First-principles data

Q: What does r2SCAN give for a (111)-oriented surface of quaternary Heusler MnFeCoGe?
A: The surface energy is 1.77 J/m2.

Q: What does r2SCAN give for the (11-23) surface of Ta3O (R-3c)?
A: The surface energy is 1.93 J/m2.

Task: estimate the r2SCAN result for monoclinic Nd₂PdPb (P2₁/m) (remark: 4f moments left out; the magnetic order is undecided).
Answer: largest atomic moment 0.09 μB, magnetisation 0.04 T and size of the spin polarisation at Fermi level 7 %

Q: What does r²SCAN+rVV10 give for orthorhombic Cu₂HfRuS₅ (Pmn2₁)?
A: The volume is 16.8 Å³/atom.

Q: What does r2SCAN give for orthorhombic YGe₃N₅ (Pna2₁)?
A: The volume is 13.4 Å³/atom.

Task: estimate the r2SCAN result for triclinic GdInO₂ (P1̄).
Answer: formation energy -2.65 eV/atom

Task: estimate the r2SCAN result for the (105) surface of W4Tc (P42/mmc).
Answer: surface energy 3.71 J/m2

Q: What does PBEsol give for rhombohedral Sr₂CoRh (R3m)?
A: The formation energy is -0.04 eV/atom.

Q: What does HSE06 with spin-orbit coupling give for guanajuatite (Bi₂Se₃)?
A: The band gap with spin-orbit coupling in HSE06 is 1.00 eV, the spin splitting at the valence edge in HSE06 is 0.000 meV, the linear coefficient of the valence edge's spin splitting in HSE06 is 0.00 eV Å, the share of Rashba's pattern in the valence edge's spins in HSE06 is 0.00 %, the spin splitting at the conduction edge in HSE06 is 0.000 meV and the linear coefficient of the conduction edge's spin splitting in HSE06 is 0.00 eV Å.
When Bi2Se3 (R-3m) is measured, the band gap is 0.29 eV.

Q: What does r²SCAN+U+rVV10 give for monoclinic NiW₂O₇ (C2/c) (remark: the magnetic order is undecided)?
A: The largest atomic moment is 1.71 μB, the magnetisation is 0.21 T and the lead of parallel spins over the best other order is 0.0 meV per magnetic atom.

Q: What does r2SCAN give for TiGaSn (P4/mmm)?
A: The density is 6.46 g/cm³, the energy above competing phases is 83 meV/atom, the cohesive energy is 3.89 eV/atom and the states at Fermi level is 0.52 per eV per atom.

Task: estimate the r²SCAN+U result for monoclinic Li₂MgIn₂VO₆ (C2/m).
Answer: shear modulus 70 GPa and Young's modulus 178 GPa

Q: What does PBEsol+DMFT at 600 K with a fixed double counting give for tetragonal Ni₂Pd₃ (I4/mmm) (double counting: fixed, bands: pbesol, kelvin: 600)?
A: The magnetic ions' share of the states at the poorer edge of the gap by DMFT, taken as 0 if there is no gap or a wide band sets it is 0.00 %.

Task: estimate the the learned potential PET-MAD, at its own relaxed structure and not DFT's result for monoclinic Ca₂PtP₄ (P2₁/c).
Answer: volume in a learned potential, at its own relaxed structure 20.49 Å³ per atom, formation energy in a learned potential, at its own relaxed structures -1.032 eV per atom and energy above rivals in a learned potential, at its own relaxed structures 32 meV per atom

Task: estimate the r2SCAN result for the (10-13) surface of Cs3Sb2Br9 (P-3m1).
Answer: surface energy 0.10 J/m2

Q: What does r2SCAN give for tetragonal Co₂Rh₄Be₃Al₂ (I4mm)?
A: The shear modulus is 113 GPa and the Young's modulus is 287 GPa.